According to r2SCAN on r2SCAN+rVV10 geometries, the reaction Sr-O + HCl → Sr-Cl + H-O of one molecule with one Sr-O bond in amorphous-phase SrTiO3 (a single bond of length 2.66 Å selected for low TS energy, target Sr bound to 7 O, departing O bound to 1 Ti plus 3 Sr at 81°, 107° and 136° from the bond) (remark: the same calculation in r2SCAN+rVV10 missed its lab check on reaction energies; a learned potential made the glass; other bonds change too; the search is unsure in glasses with a metal; the molecule falls apart with no barrier) has a Δ_rE relative to the infinitely separated molecule and glass, negative if exoergic of -1.63 eV. At the r2SCAN+rVV10//rev-vdW-DF2 level, the reaction Hf(CH3)Cp2* → Hf(CH3)(Cp)* + (Cp)* on Hf/N-terminated HfN(100) (remark: this method puts whole depositions too far uphill) shows a Δ_rE for separately adsorbed species of -0.85 eV. According to r2SCAN+rVV10//rev-vdW-DF2, the dissociation of adsorbed NH3 into adsorbed NH2 and H on Ru(10-15) with 1.8 preadsorbed ethylbenzene molecules per nm² (1.69 nm² cell, PhEt: ethylbenzene) (remark: not checked against measurements) has a Δ_rE for separately adsorbed species of -0.87 eV. According to r2SCAN+rVV10//rev-vdW-DF2, SiH3CH3(a) → CH3(a) + SiH3(a) at the Si-terminated Mo5Si3(110) surface (remark: not checked against measurements) has a Δ_rE for separately adsorbed species of -0.17 eV. At the r2SCAN+rVV10//rev-vdW-DF2 level, the reaction Si2H6* → 2 SiH3* on Si-terminated PtSi(011) (axes b < a < c) precovered with 3.8 CH3 per nm² (1.58 nm² cell) (remark: not checked against measurements) shows a Δ_rE for separately adsorbed species of -1.66 eV. At the RPBE//rev-vdW-DF2 level, C2H2(ads) → CHC(ads) + H(ads) on Al-terminated D023-ZrAl3(110) (remark: not checked against measurements) shows a Δ_rE for separately adsorbed species of 0.84 eV. According to rev-vdW-DF2, the elementary step AlH2I* + * → AlH2* + I* on Ni2Al3(10-11) with Al termination (remark: this method puts whole depositions too far uphill) has a Δ_rE for separately adsorbed species of -0.21 eV. At the r2SCAN+rVV10 level, the reaction O-H* + O-GaMe2* → (O)2GaMe* + CH4 (later ligand exchange; following O-H* + GaMe3 → O-GaMe2* + CH4; the grafted Ga is bonded to two O of the surface) on amorphous InGaZnO4 with 6.9 OH per nm² (1.16 nm² cell) (remark: not checked against measurements; one patch of a glass that a learned potential made) shows a ΔE_rxn (separated products, best site found) of -0.13 eV. At the r2SCAN+rVV10//rev-vdW-DF2 level, CH3(ad) → CH2(ad) + H(ad) on IrAl(110) (Al/Ir-terminated) with CH3 precoverage 7.8 nm⁻² (surface cell area 1.02 nm²) (remark: not checked against measurements) shows a Δ_rE for separately adsorbed species of -0.53 eV. According to RPBE//rev-vdW-DF2, the cleavage of Si3H8* into SiH3SiHSiH3* and H* on the (100) face of Co/Si-terminated CoSi predosed with 3.2 Me-amd per square nanometre (1.56 nm² cell, Me-amd: N,N'-dimethylacetamidinate) (remark: not checked against measurements; it may split as it lands; the layer rearranges into a lower form than its reference; the layer has a lower arrangement that the search missed) has a Δ_rE for separately adsorbed species of 1.15 eV. According to RPBE//r2SCAN+rVV10, the reaction O-H* + GaEt3 → O-GaEt2* + C2H6 (first ligand exchange) on hydroxylated alpha-Al2O3 (0001) surface with 15.3 bridging OH groups per square nanometre (1.37 nm² surface cell) (remark: not checked against measurements) has a reaction energy from separated reactants to separated products, best site found of -0.62 eV. At the r2SCAN+rVV10//rev-vdW-DF2 level, Al(CH3)3(ads) → Al(CH3)2(ads) + CH3(ads) on Al3Ti(110) (Al termination, Cl precoverage 10.0 nm⁻²) (surface cell area 1.4 nm²) (remark: this method puts whole depositions too far uphill; the surface itself rearranges; the layer rearranges into a lower form than its reference; an adsorbed state may be short-lived; the layer has a lower arrangement that the search missed; may include a further rebuilding of the surface) shows a Δ_rE for separately adsorbed species of 0.21 eV. According to r2SCAN+rVV10, the reaction N-AlCl2* + NH3 + NH3 → N-AlCl(NH2)* + NH3·HCl (co-reactant's ligand exchange; following N-H* + AlCl3 → N-AlCl2* + HCl; the grafted Al is bonded to one N and two NH2 of the surface) on β-phase Si3N4(0001) with surface group densities of 6.0 nm⁻² (NH2) and 6.0 nm⁻² (NH) (1.50 nm² surface cell) (remark: not checked against measurements; other bonds change too) has an E(adsorbed products) − E(separated reactants), before desorption of -0.61 eV. At the r2SCAN+rVV10 level, the etch step *Ga + *NH + HF(g) + HF(g) → *Ga-F + *NH-H + HF(g) (HF splitting its H-F bond over Ga and NH, with a second HF as the proton's relay) on (NH2 + H)/GaN(10-10) (1 NH2 per top Ga site, 1 H per top N site) (0.99 nm² surface cell) (remark: not checked against measurements; other bonds change too) shows a ΔE_rxn with reactants and products at infinite separation of -0.46 eV. At the PBE0-D3(BJ) on r2SCAN+rVV10 geometries level, the reaction Si-O + NH3 → Si-NH2 + H-O of one molecule with one Si-O bond in amorphous-phase TiSi2O6 (attack at the Si of one SiO4 unit, 1.63 Å bond taken as typical, leaving O shared by 2 Si with a bridging angle of 126°) (remark: the same calculation in r2SCAN+rVV10 missed its lab check on reaction energies; a learned potential made the glass; other bonds change too; the search is unsure in glasses with a metal; counted from a lower form of the glass) shows a Δ_rE relative to the infinitely separated molecule and glass, negative if exoergic of 0.72 eV. According to optB88-vdW//rev-vdW-DF2, the reaction CH4* → CH3* + H* on Si-terminated tetragonal WSi2(112) precovered with 4.8 CH3 per nm² (surface cell area 1.24 nm²) (remark: not checked against measurements) has a Δ_rE for separately adsorbed species of 0.66 eV.